First-principles data

GGA-PBE predicts that a neutral hafnium antisite on the niobium site (Hf_Nb) in ordered HfTa0.5Nb0.5C2 (space group No. 10) (calculated in a cell of 32 atoms) has a density of states within about 0.4 eV of the Fermi level of 0.272 states/eV per atom.

PET-OMat-S (machine-learned potential) predicts that a LaPd2Sb2(100) slab (space group No. 129) (4.6 Å thick film) has a surface energy of 0.6 J/m2.

PBE+D3(BJ) predicts that HfTiS2Se2 (space group Pm) has a mean spacing of the layers of 5.818 Å.

GGA-PBE gives a neutral Si vacancy in TiSi2O6 (space group C2) (36-atom cell) a mean outward shift of the defect site's first shell of neighbours of 0.028 Å and a largest shift of a host atom of 0.494 Å.

PBE+D3 predicts that a neutral selenium antisite on the tellurium site (Se_Te) (next to 1 Bi and 2 In) in a sheet of Bi2InSbTe3Se3 (calculated in a cell of 20 atoms) has a calculated widest gap near the Fermi level of 0.627 eV and a calculated gap between filled and empty levels of 0.627 eV.

r²SCAN gives the neutral sodium vacancy (V_Na) in a sheet of NaTiWO4 (calculated in a cell of 28 atoms) (remark: doubtful: the average over energy may be far from the value at the Fermi level itself, and can even change the other way) a spin polarisation near the Fermi level of 41.18 %.

PBE+D3 gives tsumoite (BiTe) a calculated gap between filled and empty levels of 0.094 eV.

GGA-PBEsol predicts that FeB (space group No. 62) has a formation energy of -0.5 eV/atom. Experimentally, it has a formation enthalpy of -17 kcal/mol (298 K).

GGA-PBEsol gives a TiTaAl4(010) slab (space group No. 38) (5.9 Å thick film) (remark: doubtful: it includes the strain energy of another functional's geometry) a surface energy of 2.0 J/m2.

DFT-LDA predicts that a rock-salt NiH(001) slab (9.2 Å thick film) has a work function of 5.2 eV.

DFT-LDA gives an α-Sc(0001) slab (10.2 Å thick film) a density of states within about 0.2 eV of the Fermi level of 2.561 states/eV per atom.

r2SCAN+rVV10 predicts that Ni11Ge2Te4 (space group P4mm) has a density of states within about 0.4 eV of the Fermi level of 0.611 states/eV per atom.

DFT-LDA gives a MgV2O6(110) slab (space group No. 12) (6.5 Å thick film) a calculated band gap of 2.5 eV.

GGA-PBEsol predicts that ordered ZrSi0.5Ge0.5 (space group No. 31) has a volume of 18 Å³/atom.

r²SCAN predicts that a scandium substitutional on zirconium (Sc_Zr) in ordered Hf0.5Zr0.25Ti0.25O2 (space group No. 121) (1/4 substitution) (remark: doubtful: it includes the strain energy of another functional's geometry) has a substitution energy of 3.0 eV.

r²SCAN predicts that Mg3Sb2P4 (space group No. 215) has a lattice constant a of 6.127 Å.